We ran DFT-HSE06 on MgPt2Al (I4/mmm) and found that its formation enthalpy is -1.09 eV atom⁻¹. When In2AlGaS4 (I-42m) is calculated with DFT-r2SCAN, the density of states within about 0.2 eV of the Fermi energy is 0.041 states/eV per atom.